Computed values

We ran r2SCAN meta-GGA on La2C2Cl in #15 and found that its stiffness coefficient c46 is -11.5 GPa. When CaAuScS3 in #63 is calculated with r2SCAN meta-GGA (remark: elastically unstable), the stiffness coefficient c11 is 87.7 GPa, the stiffness coefficient c12 is 23.9 GPa, the stiffness coefficient c13 is 28.3 GPa, the stiffness coefficient c22 is 64.4 GPa, the stiffness coefficient c23 is 28.4 GPa and the stiffness coefficient c33 is 194 GPa.